Calculated properties

r²SCAN+D3(BJ)-ATM+SOC predicts that Sb substituting for Pd in Pd3In7 in Im-3m (1 in 12) has a density of states N(E) averaged over approximately EF ± 0.4 eV of 0.277 states/eV per atom. r²SCAN+D3(BJ) gives Nb replacing Hf (next to 4 Se and 2 Te) in triclinic Hf3ZrSe5Te3 in P1 (1 in 6) a unit-cell edge length a of 3.796 angstrom, a b of 6.607 angstrom, a c of 13.54 angstrom, an avg. dopant–NN distance (6 neighbors) of 2.708 angstrom and a relative change in volume per atom of -1.760 %. v2-sregTM gives tetragonal Sc2RuIn(110) in P4/mmm (9.2 Å film) an E_vac − EF of 4.06 eV. HISS predicts that M'-type GdTaO4(010) (10.9 Å film) (remark: doubtful: the k-points may have missed a band edge, or a crossing of bands) has a calculated VBM–CBM gap of 6.47 eV. r²SCAN+SOC predicts that orthorhombic CaLaIrCu(010) in Amm2 (10.1 Å film) has a calculated VBM–CBM gap of 0.00 eV. HSE06 gives neutral Mg on the Al site in monoclinic Mg6ZnAl in C2/m (32-atom cell) a density of states N(E) averaged over approximately EF ± 0.4 eV of 0.318 states/eV per atom. SevenNet-0 (machine-learned potential) gives rhombohedral Sc3S2 in R-3c an isotropic shear modulus μ (Hill approximation) of 21.44 GPa, a Young's modulus (Voigt–Reuss–Hill average) of 58.92 GPa, a C11 of 100.5 GPa, a C12 of 59.82 GPa, a C13 of 70.27 GPa and a C33 of 101.8 GPa. SevenNet-0 (machine-learned potential) gives rhombohedral Cs2Rb2HgBi2(11-20) in R-3m (9.5 Å film) a surface energy γ of 0.13 J/m^2. PBEsol predicts that a neutral O monovacancy (next to 4 Y) in cubic Y2Ni2O7 in Fd-3m (44-atom cell) (remark: doubtful: the moment doesn't fit the electron count, so bands are partly filled on this k-mesh) has a total magnetic moment per cell of 1.142 Bohr magnetons and a largest on-site spin moment of 0.095 Bohr magnetons. PBEsol gives rhombohedral Cs3GaF6(11-20) in R-3 (10.1 Å film) (remark: doubtful: the cells may differ in a second way, such as a distortion that only some of them made, so their differences needn't come from the stated change) a surface energy γ of 0.26 J/m^2. PET-OMat-S (machine-learned potential) gives neutral H in an interstitial position in cubic Na16Ba6N in Im-3m (46-atom cell, from the pure elements) an E_form of -0.69 eV. PBEsol predicts that trigonal Ti3Pd4In2(10-10) in P-3m1 (3.8 Å film) has a surface energy γ of 1.68 J/m^2.